Simulation summary

amorphous SiO2 with 4.1×10¹⁴ OH/cm², H2 adsorbed on a full inhibitor layer of 1,2,4-triazole (bound by triazole + OH* → C2H2N3* + H2O; 3.4 per nm²), 1.45 nm² cell, gas at 10 Pa / transition-state theory on ωB97M-V//r²SCAN+rVV10 (remark: r2SCAN+rVV10 missed its lab check on layers' densities and losses; one patch of a glass that a learned potential made; the slab has a lower form) / log10(θ) at adsorption-desorption equilibrium for the intact molecule, 250 °C, reactions ignored -8.0
amorphous Ga-Zn mixed oxide with a molar Ga-to-Zn ratio of 5:1, Ga atom (neighbours O at 1.85, 1.92, 1.94, 2.01 and 2.02 Å; nearest metal Ga at 3.01 Å; 4.06 Å from the defect) at an O vacancy (charge +1; the missing O was bonded to 3 Ga; nearest metals Ga at 1.5 Å, Ga at 1.9 Å, Ga at 2.2 Å, Ga at 3.2 Å and Ga at 3.6 Å) / HSE06 on r²SCAN geometries (remark: not checked against measurements; a learned potential made the glass; this method's Ga and In couplings were 30 to 70% too small in two measured radicals; the isotropic part lacks core polarization; this form is never the stable one in HSE06) / isotropic ⁶⁹Ga hyperfine interaction A_iso 26.5 MHz / ⁶⁹Ga principal hyperfine coupling (smallest in magnitude) 24.1 MHz / intermediate-magnitude principal component of the gallium-69 hyperfine interaction 24.5 MHz / principal value of A(⁶⁹Ga) with the largest magnitude 30.8 MHz
gas-phase reaction AlCl2⁻ → AlCl⁻ + Cl / ωB97M-V//ωB97X-D3(BJ) (remark: not checked against measurements) / dissociation energy at 0 K 5.26 eV
H interstitial near the interface of pseudomorphic Al0.25Ga0.75N with GaN(0001), 5.0 Å into the Al0.25Ga0.75N from interface 1, the Ga face, (0001), of GaN against Al0.25Ga0.75N, bonded to 1 Ga + 1 N at charge +1, bonded to 1 Al + 2 Ga at charge -1 / HSE06 (remark: one site in one model) / net spin magnetic moment in charge state +1 0.00 μ_B / nearest-neighbour distance of the H atom (H–N), q = +1 1.005 Å / net atomic charge on the H atom from IAO population analysis, charge state +1 0.24 e
gaseous AlH2F / RPBE//r²SCAN+rVV10 (remark: only r2SCAN+rVV10 has a lab check's verdict) / ΔE_dimerization per dimer (negative if bound) -1.50 eV
(001)-oriented silicon (2×1 surface, bare apart from the active site), band of the bend of GeH bonded to three Si (2 modes per cell) at the reacting site before the step H* + H* → H2(g) (at the two atoms of one dimer (Si-H and Ge-H)), 2.4 nm² cell / r²SCAN+rVV10 / intensity-weighted mean harmonic frequency 564 cm^-1 / harmonic frequency with H replaced by D 403 cm^-1
HfZrO4 [Pc], C on O's site next to interstitial H, polar orthorhombic phase, Hf and Zr in alternate (001) planes, charge +3, on the O site with 2 Zr at 2.04 to 2.16 Å and 1 Hf at 2.13 Å, atom: O with 1 C at 1.45 Å, 2 Zr at 2.20 to 2.28 Å and 1 Hf at 2.36 Å, 1.4 Å from the defect / r2SCAN / net Bader charge on O in the ground state -1.25 e / O Bader charge variation ΔQ with respect to the perfect lattice 0.07 e
4-atom Rh cluster on the bare α-MoO3(010) surface, lowest flat-lying form / r²SCAN+rVV10 / smallest Rh-Rh separation within the cluster 2.54 Å / min. distance to a surface oxygen atom 1.96 Å / net atomic charge summed over the cluster, Bader method 1.67 e / sum of the Hirshfeld spin moments of the cluster atoms 0.0 μ_B / cluster/support interaction energy with the isolated cluster kept at its adsorbed geometry (positive for attraction) 7.18 eV
gas-phase reaction SiCl3(CH2CH2CH3) + SiH3OSiOSiH3 → SiCl(OSiH3)2(SiCl2(CH2CH2CH3)), second reactant: a molecular model of a twofold Si, which is a silylene; surface modeled: silica / r²SCAN-D4//ωB97X-D3(BJ) (remark: not checked against measurements) / heat of reaction ΔH at 298 K -161.7 kJ mol⁻¹
amorphous Al2O3 with 7.2 OH per nm², surface O atom (bonded to H and 2 Al, and to Hf of the adsorbate; donating an H bond to O; 1.3 Å below the adsorbate-free surface's top heavy atom) beside intact adsorbed HfI4, coverage 0.90 per nm² / r²SCAN on r²SCAN+rVV10 geometries (remark: one small patch, and a learned potential made the glass; the surface is metastable, as it has a lower form; a bond of the surface opens) / net Bader charge of the oxygen atom in the ground state -1.55 e / O Bader charge (core-hole state, incl. hole charge) -0.97 e
Cu(111) slab with a single Ge-for-Cu substitution at 2.1 Å depth / RPBE on rescaled rev-vdW-DF2 geometries (remark: the same calculation in rev-vdW-DF2 missed its lab check on pure metals) / Ge_Cu defect formation energy with chemical potentials from solid Ge and solid Cu 0.10 eV / segregation energy relative to the equivalent site 4.1 Å below the surface (negative if this site is favored) 0.07 eV
Rh + In system (two neutral atoms in free space), lowest electronic state found, relative to the separate atoms / scalar-relativistic LDA (remark: not checked against measurements) / energy relative to the separated atoms at R = 1.4 Å 39.23 eV / energy relative to the separated atoms at R = 1.5 Å 23.70 eV / energy relative to the separated atoms at R = 1.6 Å 13.52 eV / energy relative to the separated atoms at R = 1.8 Å 2.591 eV / energy relative to the separated atoms at R = 2 Å -1.831 eV / energy relative to the separated atoms at R = 2.2 Å -3.388 eV
zinc-blende SiGe [F-43m], interstitial C, an ordered alloy, in its lowest form at each charge / DD-r²SCAN (remark: not checked against measurements) / lowest principal value of the defect elastic dipole, q = +1, Fermi energy at the valence-band maximum (expansion positive) -4.1 eV / intermediate principal double-force moment of the defect (elastic dipole, positive = expansive), charge +1, Fermi level at the top of the valence band 7.1 eV / elastic dipole tensor, max. principal value (q = +1, EF at VBM, > 0 for expansion) 15.0 eV
F-doped silicon oxide (SiOF) with 7 at.% F (amorphous Si36F8O68 model), reaction Si-O + H2 → Si-H + H-O of one molecule with one Si-O bond, at one 1.62 Å bond picked as typical, with the attacked Si bonded to 4 O, and the leaving O to 2 Si at an angle of 142° to the bond / PBE0-D3(BJ) on r²SCAN+rVV10 geometries (remark: barely checked against measurements; the glass is a bond-switching model; probably about 0.2 eV too low, to judge by coupled cluster on molecules) / relative TS energy ΔETS (w.r.t. the gas-phase reactant and guest-free glass) 2.57 eV / transition-state energy above the molecule's lowest state beside the bond 2.72 eV
gaseous V(NtBu)(NEt2)3 / PBE0-D3(BJ) / molecular dipole 0.41 D / HOMO level -5.66 eV / calculated frontier orbital energy gap 4.79 eV / ZPE 1429.5 kJ mol⁻¹ / standard absolute molar entropy, 298 K 772 J/(mol K) / calculated harmonic wavenumber of the strongest IR absorption band 1312 cm^-1
an isolated pair of neutral V and Cs atoms, lowest electronic state found, spin-unrestricted / scalar-relativistic Hartree-Fock (remark: unlike r2SCAN's) / Nα − Nβ at R = 2 Å 4 / Nα − Nβ at R = 2.2 Å 4 / Nα − Nβ at R = 2.4 Å 4 / Nα − Nβ at R = 2.6 Å 4 / Nα − Nβ at R = 2.8 Å 4
amorphous InGaZnO4 cooled from the melt at 3 K/ps, In atom (bonded to 6 O; to 5 O without the defect; 3.59 Å from the defect) at interstitial H (charge -1; as a hydroxyl; nearest metals Ga at 2.4 Å, Zn at 2.5 Å, Ga at 2.5 Å, Zn at 2.7 Å and Zn at 2.8 Å) / r2SCAN (remark: not checked against measurements; a learned potential made the glass; it may ionize in a larger cell; metals trap two of the electrons, and in HSE06 such forms are almost never as stable as charge +1; includes a lasting rearrangement of the glass; without the cell's charged background, about 0.2 eV higher per unit of positive charge; with the core hole its sign may differ) / initial-state contribution to the In 1s binding energy shift from the average over In atoms in the defect-free film 0.12 eV / In 1s binding energy shift in the initial-state approximation, relative to the same atom without the defect -0.38 eV
gaseous triisopropoxooxovanadium (VO(OiPr)3), O atom (bonded to C and V; one of 3 alike), isolated molecule / RPBE ΔSCF on r²SCAN+rVV10 geometries (remark: its lab check passed, but lacked some of these elements) / oxygen 1s ionisation energy referred to the vacuum level and calibrated against one measured line 536.67 eV / XPS chemical shift of O 1s vs. O bonded to 2 H in H2O(g) -3.23 eV
amorphous Ta2O5 with 4.7×10¹⁴ OH/cm², reaction RuCp2 → Ru(C5H5)* + C5H5* (RuCp2 = bis(cyclopentadienyl)ruthenium), 1.27 nm² cell, gas at 10 Pa / transition-state theory on HSE06-D3(BJ)//r²SCAN+rVV10 (remark: r2SCAN+rVV10 missed its lab check on sticking probabilities; one patch of a glass that a learned potential made; the saddle may be that of another motion; the slab has a lower form; with estimated vibrations) / log10[k(250 °C)/s⁻¹] for the adsorbed precursor state reacting -14.1
SiH4 adsorbed on Ir(111), with a quarter layer of O in fcc hollows (2×2), coverage 0.98 per nm², intact / r²SCAN+rVV10 (remark: at best metastable, as a reacted form is lower in r2SCAN+rVV10) / total Bader charge summed over the adsorbate atoms, net of nuclear charge 0.01 e / change in work function on adsorption (ΔΦ) -0.11 eV
atomic Cl adlayer on Si-terminated NbSi2(10-12), 1.53 nm² cell / rev-vdW-DF2 (remark: not checked against measurements; the surface itself rearranges; may be far too high, as forms that rebuild the surface were set aside) / mean energy of formation per adsorbate from Cl2(g) at 12.4 per nm² -1.59 eV
Al(CH3)2Br_ads → Al(CH3)2_ads + Br_ads on aluminum-terminated Al3Ta(110) / optB88-vdW//rev-vdW-DF2 (remark: the same calculation in rev-vdW-DF2 missed its lab check) / activation energy from the adsorbed reactant 0.37 eV / ETS − E(gas-phase reactant) -1.16 eV
reaction 1/2 [RhCl(PF3)2]2(g) + 4/3 Al(CH3)3(g) → RhAl(s) + 1/3 AlCl3(g) + 2 PF3(g) + 4 CH3(g) / ωB97M-V with measured sublimation enthalpies and rev-vdW-DF2's formation energy of the solid (remark: this method missed its lab check) / heat of reaction at 298 K (ΔH) 4.47 eV
gaseous Al(dmae)⁺, doublet, cation of: (2-dimethylaminoethoxo)aluminium / ωB97X-D3(BJ) / d(Al–O) 1.691 Å / d(Al–N) 1.987 Å / θ(N–Al–O) 93 °
atomic N adlayer on Al-terminated Al3Ti(110), 1.4 nm² cell / rev-vdW-DF2 (remark: not checked against measurements; lies above a mixture of thinner and denser layers in rev-vdW-DF2) / mean energy of formation per adsorbate from N2(g) at 2.1 per nm² -1.40 eV / mean energy of formation per adsorbate from N2(g) at 4.3 per nm² -1.30 eV
reaction NiCp2* → Ni(cyclo[CCHCHCHCH])(Cp)* + H* on Ni-terminated δ-Ni2Si(100) (axes b < a < c) / harmonic transition-state theory on optB88-vdW//rev-vdW-DF2 (remark: the same calculation in rev-vdW-DF2 missed its lab check on barriers) / log₁₀ of the forward rate constant kf (s⁻¹) at 200 °C 3.5 / log₁₀ of the forward rate constant kf (s⁻¹) at 300 °C 5.2 / log₁₀ of the forward rate constant kf (s⁻¹) at 400 °C 6.4 / log10(k_rev/s⁻¹) at 300 °C, per site at unit coverages -13.8 / base-10 logarithm of the reactive sticking coefficient at 300 °C 0.0
AlN(0001) with three OH and one H2O per four surface Al atoms (one adsorbate on each), band of the torsion of OH bonded to Al (mixed with the torsion of OH2 bonded to Al; one mode per cell), 1.0 nm² cell / rev-vdW-DF2 (remark: the slab has an unscreened polarization field) / harmonic frequency ω 642 cm^-1
C [Fd-3m, no. 227], Si-H pair (Si_C–H_i), charge +1 / r2SCAN (remark: such values missed their lab check) / initial-state C 1s BE shift vs. pristine bulk (one atom, 1.4 Å from defect center) -0.09 eV / initial-state C 1s BE shift vs. pristine bulk (one atom, 1.6 Å from defect center) 2.24 eV / initial-state C 1s BE shift vs. pristine bulk (one atom, 1.8 Å from defect center) -0.32 eV / initial-state C 1s BE shift vs. pristine bulk (one atom, 1.9 Å from defect center) 1.25 eV / initial-state C 1s BE shift vs. pristine bulk (one atom, 2.0 Å from defect center) 2.09 eV / initial-state C 1s core-level binding energy shift relative to pristine bulk for an atom 2.1 Å from the defect center (3rd highest value among 3 inequivalent site types at that distance) -0.53 eV
the aqueous reaction CH3C(O)OOH + SiHF2(GeH3) → CH3COOH + SiF2(OH)(GeH3), undissociated molecules at 1 mol/L in pure water, no explicit solvent / ωB97M-V/C-PCM//B3LYP-D4 (remark: checked against only a few measurements) / free energy of reaction ΔGr (T = 25 °C) -451.6 kJ mol⁻¹
yttrium-doped wurtzite AlN (8.33% of cation sites), (0001) film at +3% biaxial strain, one quasi-random Al44Y4N48 cell / r2SCAN (remark: not checked against measurements) / unit-cell edge length a 3.265 Å / lattice parameter c 4.919 Å
Nb [Im-3m], in shear on (110) along [1-11], other stresses relaxed / r2SCAN (remark: not checked against measurements; the structure may change to another form before the highest stress) / engineering shear strain γm corresponding to the stress maximum 21 %
reaction MoO2F2* + Si* → MoO2F* + SiF* on the Mo(110) surface / optB88-vdW//rev-vdW-DF2 (remark: this method puts whole depositions too far uphill) / surface reaction energy ΔE, each adsorbate in its own cell -0.45 eV